Computed values

formula  symmetry  system  functional  remark  Te 3d BE shift vs. pristine crystal [eV]
zinc-blende CdTe  F-43m  interstitial H next to interstitial H, charge 0, atom: Te with 4 Cd at 2.83 to 2.86 Å, 3.3 Å from the defect  HSE06 ΔSCF on r2SCAN geometries  such values missed their lab check, which had only other elements  -0.04